With r2SCAN+U+rVV10, we obtain for VOF [#31] a crystallographic density D_x of 4.37 g cm⁻³ and an energy relative to the most stable decomposition products of -32 meV per atom. In experiments on VOF (rutile, P42/mnm), the density is 4.41 g/cm³ (X-ray density, X-ray cell). Calculations on TlNiCl3 [#221] with DFT-HSE06 yield a theoretical energy gap of 3.1 eV. Calculations on MoF4 [#69] with r2SCAN+U yield a theoretical energy gap of 1.5 eV. With DFT-r2SCAN, we obtain for ScMgRuCu [#216] a net magnetization of 0.0 Bohr magnetons per atom.